Relaxed structures from a DFT study of C on Si's site near the interface of SiO2 on 4H-SiC(1-100)

They can include metastable forms and reference structures, such as a clean host or a free molecule. Learned potentials proposed many of the starting structures, and made any amorphous part.

A periodic cell (C81H4O69Si111, charge -1, net moment 1 μB), relaxed in r2SCAN:
265
Lattice="12.3112 0 0 0 10.0772 0 -0.1149 0.7693 25.09" pbc="T T T"
Si 7.659 5.143 0.196
Si 4.589 5.174 0.187
C 7.77 7.066 0.21
C 1.507 7.167 0.241
C 4.645 7.155 0.157
H 3.048 10.007 0.184
Si 10.777 5.158 0.348
Si 1.511 5.274 0.312
C 10.755 7.049 0.368
C 6.496 2.834 1.053
C 6.181 4.382 1.06
C 9.196 4.559 1.127
Si 3.08 7.733 1.134
Si 6.176 7.777 1.061
Si 12.291 2.645 1.157
Si 3.06 2.733 1.152
Si 9.197 2.721 1.214
C 0.007 4.535 1.169
C 3.059 4.647 1.18
Si 9.218 7.772 1.196
Si 12.296 7.759 1.182
C 3.046 9.591 1.2
C 12.232 9.633 1.195
C 6.153 9.664 1.204
C 9.179 9.676 1.188
Si 1.509 0.19 2.036
C 1.498 2.078 2.026
C 7.568 2.181 1.977
Si 4.561 0.237 2.056
Si 7.634 0.236 2.087
Si 10.721 0.189 2.095
C 4.419 2.031 2.094
C 10.737 2.081 2.073
C 6.156 7.08 2.841
Si 3.063 5.224 2.942
Si 6.117 5.156 2.86
Si 9.192 5.214 2.913
Si 12.295 5.193 2.944
C 3.06 7.115 2.923
C 9.215 7.112 2.946
C 12.292 7.096 2.942
Si 1.516 2.688 3.812
Si 4.548 2.674 3.764
Si 7.615 2.714 3.793
Si 10.737 2.7 3.828
C 1.518 4.583 3.84
C 4.59 4.577 3.811
C 7.655 4.594 3.806
C 10.735 4.589 3.816
Si 1.523 7.739 3.819
Si 4.61 7.731 3.781
Si 7.662 7.733 3.796
Si 10.753 7.731 3.832
C 1.503 9.626 3.822
C 4.597 9.609 3.825
C 7.667 9.634 3.841
C 10.737 9.618 3.854
Si 3.052 0.182 4.698
Si 6.116 0.184 4.704
Si 9.198 0.18 4.724
Si 12.283 0.18 4.717
C 3.027 2.073 4.737
C 6.101 2.074 4.691
C 9.179 2.076 4.687
C 12.273 2.076 4.713
Si 1.509 5.216 5.61
Si 4.588 5.209 5.576
Si 7.656 5.224 5.579
Si 10.738 5.22 5.592
C 1.512 7.112 5.609
C 4.598 7.106 5.577
C 7.666 7.119 5.584
C 10.746 7.112 5.609
Si 6.114 2.696 6.449
Si 3.029 2.696 6.48
Si 9.194 2.701 6.471
Si 12.271 2.7 6.481
C 3.049 4.588 6.503
C 6.121 4.585 6.467
C 9.202 4.591 6.48
C 12.268 4.59 6.499
Si -0.03 7.737 6.497
Si 3.059 7.734 6.479
Si 6.129 7.74 6.468
Si 9.204 7.741 6.482
C 3.041 9.621 6.487
C 6.128 9.626 6.485
C 9.209 9.629 6.502
C 12.278 9.624 6.499
C 4.582 2.072 7.335
C 1.482 2.073 7.376
C 7.657 2.075 7.353
C 10.737 2.084 7.39
Si 1.503 10.257 7.375
Si 4.584 10.254 7.353
Si 7.665 10.259 7.367
Si 10.746 10.262 7.389
Si 6.119 5.218 8.229
C 6.142 7.111 8.246
Si 3.051 5.217 8.28
Si 9.205 5.223 8.257
Si 12.26 5.22 8.278
C 3.058 7.111 8.275
C 9.208 7.117 8.267
C 12.271 7.114 8.29
Si 1.479 2.693 9.133
Si 4.589 2.699 9.08
Si 7.659 2.702 9.117
C 7.653 4.59 9.1
Si 4.619 7.727 9.141
Si 7.672 7.744 9.149
C 4.593 9.611 9.127
C 7.677 9.629 9.148
Si 10.743 2.709 9.18
C 1.485 4.583 9.157
C 4.606 4.588 9.172
C 10.724 4.601 9.212
Si 1.511 7.738 9.154
Si 10.728 7.744 9.18
C 1.497 9.624 9.162
C 10.752 9.634 9.177
C 3.047 2.043 9.921
C 6.106 2.066 9.964
C 9.19 2.075 10.024
Si 3.056 10.222 10.009
Si 6.125 10.259 9.994
Si 9.213 10.269 10.045
C -0.025 2.094 10.116
Si -0.028 10.267 10.084
Si 7.645 5.23 10.843
Si 1.48 5.231 10.918
C 1.515 7.122 10.938
C 4.662 7.109 10.935
C 7.678 7.129 10.941
Si 4.645 5.215 10.98
Si 10.716 5.253 11.016
C 10.709 7.147 10.996
Si 3.032 2.695 11.614
Si 6.065 2.672 11.713
Si 9.206 2.682 11.793
C 3.031 4.584 11.751
C 9.119 4.559 11.776
Si 3.107 7.693 11.778
Si -0.033 7.76 11.812
Si 6.171 7.797 11.833
C 3.071 9.565 11.799
C 6.135 9.671 11.767
C 9.218 9.69 11.841
Si -0.022 2.75 11.93
C 6.205 4.546 11.861
C -0.049 4.646 11.932
Si 9.174 7.812 11.876
C -0.023 9.623 11.888
C 4.513 2.087 12.596
C 7.6 2.113 12.635
C 1.607 2.046 12.655
C 10.729 2.084 12.722
Si 1.565 10.218 12.689
Si 4.589 10.272 12.655
Si 7.646 10.325 12.674
Si 10.758 10.289 12.792
O 8.698 4.94 13.151
O 3.277 6.925 13.239
O 12.236 7.103 13.319
Si 7.154 4.444 13.521
Si 2.986 5.332 13.453
O 6.381 7.493 13.467
O 8.974 7.56 13.514
Si 0.078 5.503 13.614
H 10.657 2.474 13.747
O 7.308 2.832 13.891
O 2.12 2.516 13.958
Si 3.764 2.772 14.127
H 4.624 9.818 14.062
O 1.559 5.244 14.2
O 1.72 9.714 14.224
O 7.609 9.72 14.193
O 4.002 4.401 14.331
Si 7.655 8.09 14.338
O 10.823 9.827 14.369
O 11.381 5.086 14.804
O 6.653 5.122 14.866
O 4.203 2.082 15.496
Si 1.762 9.005 15.67
O 2.795 7.747 15.758
O 7.652 7.817 15.935
Si 11.19 9.417 15.896
O 0.239 8.526 15.974
Si 11.332 4.694 16.371
Si 6.114 5.172 16.384
O 11.009 3.109 16.471
O 5.087 6.427 16.451
O 9.961 8.675 16.606
O 2.284 10.111 16.749
O 11.514 0.627 16.801
Si 4 7.541 16.838
Si 4.195 2.853 16.92
O 5.484 3.8 16.965
O 2.95 3.872 17.088
O 0.447 4.941 17.141
O 10.125 5.482 17.081
O 4.631 9.046 17.091
Si 8.508 8.363 17.241
O 7.423 5.278 17.278
Si 11.694 2.044 17.48
O 0.935 2.435 17.715
Si 3.591 10.165 17.722
Si 1.532 3.939 17.842
O 4.172 1.589 17.941
Si 8.805 5.551 18.016
O 7.789 9.662 17.951
O 3.289 7.114 18.234
O 8.673 7.159 18.351
O 11.033 2.151 18.941
O 8.92 4.379 19.147
O 3.188 9.609 19.19
O 1.816 4.344 19.377
Si 8.037 10.227 19.49
Si 3.347 8.034 19.573
O 9.609 9.805 19.61
O 7.909 1.812 19.768
O 4.82 7.813 20.183
Si 8.571 3.273 20.318
O 11.7 8.168 20.37
Si 11.284 2.175 20.545
O 2.087 7.617 20.462
O 7.028 9.348 20.454
Si 10.677 9.388 20.753
Si 1.222 4.346 20.886
O 0.206 3.094 21.013
O 11.541 0.656 21.052
O 9.909 2.811 21.11
O 0.404 5.745 21.067
Si 0.624 7.353 21.088
Si 6.117 8.127 21.096
O 6.919 6.723 21.275
O 7.781 4.219 21.41
O 2.451 4.13 21.944
O 9.665 9.003 21.941
Si 7.809 5.679 22.163
O 9.253 6.456 22.32
O 5.52 8.495 22.54
O 0.663 7.907 22.585
Si 9.382 7.911 23.07
O 2.965 9.026 23.151
Si 2.759 4.469 23.508
O 7.349 5.477 23.707
Si 1.433 8.806 23.67
Si 4.505 9.017 23.667
O 0.755 10.302 23.687
O 4.129 5.357 23.751
O 4.957 10.61 23.832
O 10.474 0.861 23.891
O 7.601 0.983 23.91
O 1.484 5.411 23.897
O 8.008 8.255 23.905
H 10.712 5.515 24.025
O 10.667 8.135 24.035
Si 11.967 1.033 24.57
Si 9.059 1.233 24.613
O 2.848 3.224 24.573
Si 6.158 1.242 24.686
O -0.114 2.652 24.76
O 9.126 2.856 24.801
O 6.081 2.889 24.969

A periodic cell (C81H4O69Si111), relaxed in r2SCAN:
265
Lattice="12.3112 0 0 0 10.0772 0 -0.1149 0.7693 25.09" pbc="T T T"
Si 7.61 5.085 0.206
Si 4.566 5.211 0.176
C 7.747 7.027 0.23
C 1.508 7.185 0.245
C 4.635 7.167 0.157
H 3.056 10.036 0.183
Si 1.498 5.289 0.31
Si 10.756 5.141 0.35
C 10.744 7.038 0.371
Si 3.101 2.781 1.101
C 6.093 4.359 1.095
C 9.165 4.539 1.136
Si 3.082 7.756 1.134
Si 6.172 7.756 1.063
Si -0.004 2.649 1.151
C 6.096 2.667 1.24
Si 9.137 2.706 1.22
C 0.002 4.535 1.17
C 3.054 4.669 1.18
Si 9.206 7.751 1.201
Si 12.289 7.761 1.182
C 3.071 9.638 1.206
C 6.174 9.636 1.191
C 12.238 9.641 1.193
C 9.176 9.664 1.184
Si 1.514 0.192 2.037
Si 4.631 0.219 2.03
C 1.573 2.085 2.016
C 7.486 2.141 2.02
C 4.727 2.156 1.954
Si 7.641 0.211 2.099
Si 10.72 0.185 2.094
C 10.724 2.079 2.066
C 6.158 7.086 2.847
Si 3.061 5.244 2.945
Si 6.121 5.172 2.876
Si 9.188 5.21 2.919
Si 12.293 5.199 2.945
C 3.065 7.133 2.92
C 12.294 7.1 2.941
C 9.216 7.107 2.952
Si 1.53 2.705 3.803
Si 4.609 2.716 3.789
Si 7.632 2.713 3.817
Si 10.745 2.702 3.825
C 1.523 4.594 3.836
C 4.595 4.599 3.816
C 7.656 4.593 3.814
C 10.737 4.589 3.814
Si 1.522 7.744 3.821
Si 4.616 7.744 3.78
Si 7.669 7.729 3.808
Si 10.756 7.731 3.836
C 1.509 9.632 3.817
C 4.607 9.641 3.807
C 7.67 9.626 3.849
C 10.741 9.618 3.851
Si 3.058 0.18 4.694
Si 6.131 0.187 4.718
Si 9.208 0.178 4.731
Si 12.287 0.182 4.716
C -0.019 2.081 4.697
C 3.066 2.077 4.675
C 6.12 2.08 4.708
C 9.194 2.076 4.694
Si 1.514 5.225 5.612
Si 4.597 5.228 5.587
Si 7.665 5.227 5.59
Si 10.744 5.224 5.594
C 1.519 7.119 5.605
C 4.606 7.125 5.572
C 7.673 7.12 5.59
C 10.753 7.115 5.609
Si -0.028 2.706 6.474
Si 3.055 2.704 6.459
Si 6.13 2.706 6.468
Si 9.208 2.705 6.48
C 3.059 4.595 6.493
C 6.127 4.593 6.47
C 9.211 4.594 6.481
C 12.276 4.595 6.494
Si -0.024 7.741 6.5
Si 3.065 7.742 6.48
Si 6.14 7.745 6.475
Si 9.213 7.744 6.489
C -0.025 9.63 6.493
C 3.053 9.631 6.477
C 6.137 9.632 6.486
C 9.218 9.632 6.503
C 1.506 2.079 7.348
C 4.593 2.077 7.329
C 7.67 2.08 7.356
C 10.753 2.088 7.385
Si 1.512 10.262 7.371
Si 4.593 10.259 7.357
Si 7.677 10.263 7.374
Si 10.756 10.266 7.392
Si 6.127 5.225 8.238
C 6.149 7.117 8.246
Si 3.059 5.222 8.281
Si 9.214 5.227 8.263
Si 12.268 5.225 8.279
C -0.032 7.118 8.287
C 3.067 7.117 8.268
C 9.215 7.121 8.267
Si 1.493 2.697 9.123
Si 4.596 2.705 9.082
Si 7.67 2.708 9.124
C 1.494 4.588 9.149
C 7.661 4.595 9.1
Si 4.626 7.732 9.144
C 4.6 9.616 9.124
C 7.685 9.633 9.147
Si 10.755 2.713 9.18
C 4.612 4.594 9.169
C 10.733 4.605 9.209
Si 1.518 7.743 9.153
Si 7.68 7.748 9.153
Si 10.736 7.748 9.183
C 1.506 9.63 9.153
C 10.761 9.638 9.174
C 3.056 2.047 9.915
C 6.114 2.07 9.961
C 9.202 2.08 10.022
Si 3.064 10.227 10.01
Si 6.133 10.263 9.997
Si 9.222 10.273 10.048
C -0.01 2.098 10.104
Si -0.018 10.27 10.083
Si 7.652 5.235 10.847
Si 1.488 5.235 10.918
C 1.523 7.126 10.933
C 4.668 7.113 10.932
C 7.685 7.133 10.939
Si 4.651 5.22 10.984
Si 10.723 5.257 11.019
C 10.716 7.15 10.994
Si 3.039 2.699 11.614
Si 6.071 2.676 11.715
C 3.037 4.588 11.748
Si 9.215 2.686 11.796
C 9.126 4.562 11.777
Si 3.114 7.697 11.778
Si -0.026 7.763 11.812
Si 6.178 7.801 11.833
C 3.078 9.568 11.795
C 6.142 9.675 11.765
C 9.226 9.693 11.839
Si -0.011 2.754 11.925
C 6.211 4.549 11.859
C -0.041 4.649 11.928
Si 9.18 7.816 11.878
C -0.015 9.626 11.882
C 1.615 2.048 12.65
C 4.519 2.09 12.594
C 7.608 2.116 12.633
C 10.74 2.087 12.717
Si 1.572 10.22 12.69
Si 4.595 10.276 12.655
Si 7.653 10.328 12.675
Si 10.766 10.291 12.792
O 8.702 4.944 13.15
O 3.283 6.927 13.235
O 12.242 7.104 13.315
Si 7.158 4.448 13.524
Si 2.991 5.335 13.455
O 6.386 7.494 13.463
O 8.977 7.562 13.511
Si 0.082 5.505 13.616
H 10.672 2.479 13.741
O 7.313 2.835 13.887
O 2.124 2.521 13.952
Si 3.768 2.774 14.128
H 4.629 9.819 14.06
O 1.563 5.246 14.199
O 1.727 9.713 14.221
O 7.614 9.72 14.191
O 4.006 4.402 14.328
Si 7.658 8.09 14.338
O 10.825 9.825 14.365
O 11.379 5.083 14.799
O 6.647 5.125 14.864
O 4.204 2.078 15.495
Si 1.764 9.001 15.669
O 2.796 7.743 15.753
O 7.651 7.813 15.932
Si 11.189 9.413 15.894
O 0.239 8.523 15.967
Si 11.33 4.69 16.368
Si 6.112 5.167 16.385
O 11.005 3.106 16.472
O 5.082 6.419 16.459
O 9.958 8.673 16.603
O 2.284 10.107 16.748
O 11.513 0.623 16.797
Si 3.994 7.534 16.841
Si 4.197 2.845 16.922
O 5.487 3.791 16.963
O 2.953 3.865 17.09
O 0.45 4.939 17.127
O 10.127 5.478 17.087
O 4.628 9.036 17.102
Si 8.506 8.359 17.239
O 7.426 5.273 17.271
Si 11.691 2.039 17.478
O 0.93 2.432 17.715
Si 3.588 10.159 17.725
Si 1.529 3.935 17.831
O 4.173 1.581 17.942
O 7.782 9.656 17.947
Si 8.803 5.548 18.016
O 3.269 7.108 18.232
O 8.67 7.156 18.351
O 11.03 2.134 18.942
O 8.907 4.38 19.154
O 3.178 9.604 19.194
O 1.799 4.348 19.368
Si 8.018 10.221 19.485
Si 3.327 8.027 19.57
O 9.588 9.798 19.624
O 7.892 1.804 19.768
O 4.796 7.795 20.191
Si 8.556 3.264 20.314
O 11.673 8.162 20.386
O 7.008 9.334 20.448
Si 11.271 2.165 20.545
O 2.066 7.617 20.465
Si 10.65 9.382 20.767
Si 1.2 4.344 20.869
O 0.197 3.084 21.017
O 11.514 0.649 21.074
O 9.896 2.806 21.108
O 0.383 5.739 21.071
Si 0.603 7.347 21.086
Si 6.103 8.111 21.084
O 6.905 6.707 21.28
O 7.761 4.197 21.419
O 2.44 4.144 21.929
O 9.633 8.985 21.955
Si 7.781 5.654 22.167
O 9.226 6.425 22.35
O 5.519 8.475 22.54
O 0.646 7.893 22.593
Si 9.355 7.887 23.078
O 2.955 9.012 23.145
Si 2.756 4.5 23.476
Si 4.495 9 23.649
O 4.111 5.402 23.738
O 7.302 5.446 23.716
Si 1.421 8.803 23.657
O 0.754 10.304 23.684
O 4.939 10.589 23.831
O 10.471 0.873 23.898
O 7.589 0.983 23.901
O 1.474 5.415 23.902
O 7.982 8.213 23.93
H 10.692 5.494 24.03
O 10.643 8.125 24.041
O 2.883 3.251 24.548
Si 11.968 1.036 24.563
Si 9.048 1.228 24.608
Si 6.147 1.214 24.668
O -0.095 2.655 24.761
O 9.086 2.85 24.808
O 5.985 2.841 25.011

A periodic cell (C81H4O69Si111, charge +1, net moment 1 μB), relaxed in r2SCAN:
265
Lattice="12.3112 0 0 0 10.0772 0 -0.1149 0.7693 25.09" pbc="T T T"
Si 7.58 5.065 0.211
Si 4.492 5.303 0.176
C 7.752 7.009 0.243
C 1.517 7.206 0.232
C 4.619 7.21 0.163
H 3.048 10.065 0.157
Si 10.759 5.127 0.335
Si 1.476 5.314 0.308
C 10.761 7.014 0.362
O 6.851 2.313 0.886
Si 3.034 2.829 1.102
C 5.971 4.538 1.116
C 9.158 4.514 1.129
Si 6.174 7.712 1.097
Si 3.072 7.799 1.138
Si 0.04 2.659 1.156
Si 9.311 2.686 1.229
C -0.002 4.542 1.172
C 3.016 4.709 1.182
Si 9.24 7.706 1.203
Si 12.301 7.762 1.173
C 6.239 9.64 1.194
C 9.255 9.603 1.153
C 12.286 9.641 1.18
C 3.1 9.68 1.185
C 5.751 3.04 1.255
C 4.638 2.253 1.93
Si 1.541 0.212 2.043
Si 4.649 0.292 1.994
C 7.789 1.986 2.047
C 1.577 2.102 2.031
Si 7.773 0.116 2.12
Si 10.784 0.171 2.095
C 10.826 2.066 2.078
Si 6.097 5.236 2.912
Si 9.192 5.201 2.918
Si 12.293 5.208 2.948
C -0.009 7.109 2.934
C 6.156 7.129 2.884
C 3.07 7.165 2.915
Si 3.046 5.275 2.952
C 9.224 7.097 2.957
Si 1.533 2.725 3.819
Si 7.649 2.716 3.806
Si 10.772 2.704 3.837
Si 4.589 2.751 3.804
C 1.52 4.612 3.842
C 4.581 4.629 3.823
C 7.645 4.596 3.79
C 10.74 4.59 3.813
Si 7.688 7.723 3.836
Si 10.768 7.729 3.841
Si 1.525 7.762 3.826
Si 4.609 7.786 3.789
C 10.764 9.619 3.849
C 1.526 9.65 3.815
C 4.624 9.688 3.771
C 7.703 9.602 3.862
Si -0.006 0.193 4.726
Si 3.07 0.207 4.695
Si 6.148 0.202 4.705
Si 9.234 0.18 4.74
C -0.006 2.089 4.712
C 3.065 2.1 4.688
C 6.126 2.095 4.674
C 9.208 2.079 4.683
Si 1.514 5.239 5.622
Si 4.591 5.25 5.598
Si 7.667 5.224 5.593
Si 10.748 5.228 5.6
C 1.523 7.134 5.604
C 4.607 7.15 5.57
C 7.68 7.114 5.598
C 10.761 7.119 5.609
Si -0.02 2.716 6.489
Si 3.057 2.72 6.475
Si 6.136 2.716 6.46
Si 9.217 2.71 6.482
C 3.059 4.611 6.499
C 6.125 4.603 6.464
C 9.213 4.596 6.476
C 12.278 4.604 6.498
Si -0.018 7.75 6.508
Si 9.223 7.746 6.497
Si 3.067 7.758 6.487
Si 6.145 7.756 6.479
C -0.015 9.638 6.495
C 3.064 9.646 6.47
C 6.147 9.644 6.471
C 9.23 9.636 6.503
C 4.601 2.088 7.323
C 7.675 2.088 7.346
C 1.512 2.09 7.357
C 10.758 2.094 7.386
Si 1.521 10.273 7.378
Si 4.603 10.27 7.356
Si 7.685 10.271 7.373
Si 10.766 10.272 7.401
Si 6.13 5.233 8.24
C 6.152 7.126 8.243
Si 3.06 5.234 8.291
Si 9.217 5.233 8.267
Si 12.27 5.234 8.288
C -0.028 7.126 8.289
C 3.07 7.129 8.269
C 9.221 7.126 8.268
Si 1.498 2.707 9.134
Si 4.603 2.713 9.085
Si 7.673 2.715 9.125
C 7.663 4.602 9.097
Si 4.63 7.741 9.147
C 4.607 9.625 9.12
C 7.69 9.641 9.142
Si 10.759 2.72 9.187
C 1.497 4.596 9.154
C 4.615 4.603 9.169
C 10.735 4.611 9.21
Si 1.522 7.752 9.16
Si 7.684 7.755 9.155
Si 10.74 7.755 9.19
C 1.513 9.638 9.154
C 10.767 9.644 9.176
C 3.063 2.055 9.916
C 6.119 2.077 9.96
C 9.204 2.086 10.021
Si 3.071 10.235 10.014
Si 6.138 10.271 9.998
C -0.007 2.105 10.107
Si -0.014 10.278 10.089
Si 9.226 10.28 10.051
Si 1.49 5.242 10.927
Si 7.653 5.241 10.85
C 1.525 7.133 10.936
C 4.67 7.12 10.93
C 7.688 7.139 10.936
Si 4.654 5.226 10.989
Si 10.725 5.263 11.025
C 10.719 7.156 10.995
Si 3.044 2.706 11.618
Si 6.074 2.681 11.719
Si 9.216 2.691 11.799
C 3.04 4.594 11.751
C 9.127 4.567 11.778
Si 3.117 7.703 11.782
Si -0.024 7.769 11.817
Si 6.18 7.807 11.833
C 3.082 9.575 11.796
C 6.145 9.681 11.764
C 9.227 9.699 11.839
Si -0.009 2.76 11.932
C 6.213 4.555 11.86
C -0.04 4.655 11.932
Si 9.182 7.822 11.879
C -0.013 9.632 11.884
C 1.617 2.054 12.65
C 4.522 2.095 12.596
C 7.611 2.12 12.635
C 10.741 2.092 12.719
Si 1.574 10.226 12.693
Si 4.599 10.281 12.658
Si 7.655 10.331 12.679
Si 10.767 10.296 12.796
O 8.703 4.949 13.15
O 3.288 6.93 13.235
O 12.241 7.109 13.318
Si 7.159 4.452 13.529
Si 2.994 5.339 13.462
O 6.386 7.493 13.459
O 8.978 7.563 13.509
Si 0.081 5.511 13.624
H 10.672 2.485 13.744
O 7.314 2.838 13.888
O 2.125 2.528 13.95
Si 3.769 2.776 14.133
H 4.635 9.82 14.061
O 1.564 5.252 14.202
O 1.725 9.717 14.223
O 7.613 9.717 14.192
O 4.008 4.404 14.334
Si 7.657 8.087 14.337
O 10.82 9.826 14.367
O 11.375 5.087 14.804
O 6.648 5.124 14.871
O 4.194 2.071 15.497
O 2.788 7.738 15.742
Si 1.755 8.996 15.666
O 7.644 7.8 15.929
Si 11.181 9.405 15.895
O 0.231 8.515 15.961
Si 11.323 4.68 16.37
Si 6.101 5.156 16.389
O 11.005 3.093 16.464
O 5.068 6.405 16.463
O 9.948 8.665 16.603
O 11.505 0.609 16.808
Si 3.979 7.521 16.834
O 2.272 10.094 16.757
Si 4.191 2.832 16.927
O 5.48 3.778 16.965
O 2.948 3.855 17.1
O 0.441 4.93 17.131
O 10.114 5.45 17.1
O 4.617 9.018 17.11
Si 8.497 8.341 17.236
O 7.409 5.264 17.285
Si 11.685 2.029 17.475
O 0.923 2.422 17.722
Si 3.578 10.145 17.729
Si 1.52 3.926 17.832
O 4.165 1.567 17.947
O 7.76 9.633 17.948
Si 8.788 5.532 18.024
O 3.236 7.093 18.219
O 8.664 7.143 18.354
O 11.019 2.129 18.941
O 8.879 4.369 19.176
O 3.172 9.587 19.202
O 1.781 4.341 19.373
Si 7.993 10.196 19.481
Si 3.299 8.005 19.556
O 9.563 9.782 19.627
O 7.865 1.776 19.782
O 4.767 7.75 20.184
Si 8.542 3.235 20.317
O 11.638 8.138 20.39
Si 11.262 2.148 20.541
O 2.04 7.603 20.464
O 6.985 9.296 20.452
Si 10.627 9.367 20.762
Si 1.179 4.333 20.867
O 0.185 3.066 21.03
Si 6.091 8.046 21.046
O 9.883 2.776 21.112
O 0.358 5.725 21.085
Si 0.576 7.332 21.08
O 11.501 10.705 21.07
O 6.901 6.649 21.25
O 7.751 4.147 21.452
O 2.426 4.155 21.933
O 9.603 8.976 21.958
Si 7.753 5.612 22.175
O 9.182 6.405 22.403
O 5.519 8.356 22.534
O 0.616 7.897 22.589
Si 9.323 7.883 23.081
O 2.954 8.967 23.097
Si 2.733 4.534 23.469
Si 1.419 8.796 23.634
Si 4.473 8.888 23.604
O 7.245 5.407 23.728
O 4.079 5.46 23.746
O 0.83 10.326 23.671
O 5.023 10.489 23.747
O 7.707 1.001 23.836
O 10.564 0.861 23.869
O 1.447 5.433 23.904
O 7.946 8.243 23.945
H 10.705 5.469 24.019
O 10.611 8.127 24.041
O 2.893 3.288 24.548
Si 6.318 0.785 24.576
Si 12.049 1.05 24.555
Si 9.177 1.215 24.613
O -0.04 2.667 24.762
O 9.191 2.825 24.813
